Calculated properties

| Compound | Symmetry | Theory | Result |
|---|---|---|---|
| Ti3Zn2Al | P4/mmm | r²SCAN | Fermi-level DOS projected onto Ti 3d orbitals (per eV per Ti atom) 0.65; Fermi-level DOS projected onto Zn 3d orbitals (per eV per Zn atom) 0.013; Fermi-level DOS projected onto Al 3p orbitals (per eV per Al atom) 0.11 |
| Sc$_2$Mg$_6$Zr | P6/mmm | r²SCAN | Fermi-level DOS projected onto Sc 3d orbitals (per eV per Sc atom) 1.53; Fermi-level DOS projected onto Zr 4d orbitals (per eV per Zr atom) 1.77 |
| TaCoAs | P$\bar{6}$2m | r²SCAN | Fermi-level DOS projected onto Ta 5d orbitals (per eV per Ta atom) 0.98; Fermi-level DOS projected onto Co 3d orbitals (per eV per Co atom) 0.92; Fermi-level DOS projected onto As 4s orbitals (per eV per As atom) 0.028; Fermi-level DOS projected onto As 4p orbitals (per eV per As atom) 0.061 |
| MgNi$_6$Si$_6$ | P6/mmm | r²SCAN | Fermi-level DOS projected onto Ni 3d orbitals (per eV per Ni atom) 0.42; Fermi-level DOS projected onto Si 3p orbitals (per eV per Si atom) 0.24 |
| Hf$_2$SnB | P6$_3$/mmc | r²SCAN | Fermi-level DOS projected onto Hf 5d orbitals (per eV per Hf atom) 0.37; Fermi-level DOS projected onto Sn 5s orbitals (per eV per Sn atom) 0.018; Fermi-level DOS projected onto Sn 5p orbitals (per eV per Sn atom) 0.15; Fermi-level DOS projected onto B 2p orbitals (per eV per B atom) 0.049 |
| V3Mo3Si2 | Pmm2 | r²SCAN | Fermi-level DOS projected onto V 3d orbitals (per eV per V atom) 0.57; Fermi-level DOS projected onto Mo 4d orbitals (per eV per Mo atom) 0.32; Fermi-level DOS projected onto Si 3p orbitals (per eV per Si atom) 0.075 |
| Mg2Pt2Zn3 | C2/m | r²SCAN | Fermi-level DOS projected onto Pt 5d orbitals (per eV per Pt atom) 0.18; Fermi-level DOS projected onto Zn 3d orbitals (per eV per Zn atom) 0.009 |
| FeCo$_5$ | Cmmm | r²SCAN | Fermi-level DOS projected onto Fe 3d orbitals (per eV per Fe atom) 0.36; Fermi-level DOS projected onto Co 3d orbitals (per eV per Co atom) 0.50 |